GaAs (F-43m) with O on 6.25% of the As sites (1.4×10²¹ cm⁻³), periodic array of neutral dopants, at the undoped r2SCAN lattice, no spin-orbit coupling by HSE06 on r2SCAN geometries (remark: not checked against measurements; its carriers are neither clearly free nor bound) → energy separation of the L valley from the lowest conduction band minimum in the undoped crystal 0.414 eV
amorphous InGaZnO_x (In/Ga/Zn molar ratio 5/1/6), Zn atom (bonded to 4 O; 3.44 Å from the defect) at interstitial H (charge -1; as H on metal; nearest metals Zn at 1.7 Å, In at 2.0 Å, In at 2.6 Å, Zn at 3.0 Å and Ga at 3.1 Å) by HSE06 on r2SCAN geometries (remark: such values missed their lab check; a learned potential made the glass; usually not the lowest form at this charge) → ⁶⁷Zn quadrupole coupling constant (C_Q) -17.6 MHz
reaction 3 NiCp2(g) + 2 SiCl4(g) + 7 H2(g) → Ni3Si2(s) + 6 CpH(g) + 8 HCl(g) by ωB97M-V with measured sublimation enthalpies and rev-vdW-DF2's formation energy of the solid (remark: this method missed its lab check) → ΔH(298 K) of reaction 1.19 eV
H2O on unpassivated, bare Ni(100), associative (non-dissociative) adsorption at 1.04 nm⁻² by r2SCAN+rVV10 in VASP (remark: this method missed its lab check) → E_ads (negative for stable adsorption) -0.73 eV
Pca2₁ Hf0.5Zr0.5O2, film constrained in plane to the (001) net of the polar phase, biaxially strained by 0%, own lowest-energy orientation, alloy modeled by one Hf16Zr16O64 SQS by DFT-r2SCAN (remark: not checked against measurements) → energy above the polar Pca2_1 film 0.0 meV per formula unit
single gas-phase pair of neutral F and Ti atoms, lowest electronic state located, positive if the negative end points away from Ti by scalar-relativistic r2SCAN → net electric dipole at a pair distance of 0.125 Å -1.67 D, net electric dipole at a pair distance of 0.15 Å -2.04 D, net electric dipole at a pair distance of 0.2 Å -2.06 D, net electric dipole at a pair distance of 0.25 Å 1.70 D, net electric dipole at a pair distance of 0.3 Å 1.68 D, net electric dipole at a pair distance of 0.35 Å 1.31 D
polar orthorhombic (Pca21) ZrO2 with Nb on 12.5% of the cation sites and N on 6.25% of the anion sites, stress-free, one quasi-random Zr28Nb4O60N4 cell, uniform polarization reversal with oxygen crossing the cation planes, through Pbcm by HSE06 on r2SCAN+rVV10 geometries → computed energy gap (at the transition state) 4.0 eV
reaction TiHCl3(g) + e⁻ → TiCl3⁺(g) + H(g) + 2e⁻ by PBE0-D3(BJ)//ωB97X-D3(BJ) (remark: not checked against measurements) → thermochemical onset at 0 K 10.97 eV